When an O atom (neighbours Ga at 1.85 Å (which has 4 O), Zn at 1.98 Å (4 O), In at 2.17 Å (6 O)) in a-InGaZnO4 (low density, 5.24 g/cc) (defect-free, melt-quenched sample 8, broadened by 1 eV, energy scale aligned to the experimental peak of ZnO) is calculated with r²SCAN with a full core hole (remark: not checked against measurements; a learned potential made the glass), the X-ray absorption cross section at the single peak of the oxygen K edge is 1.19 Mb.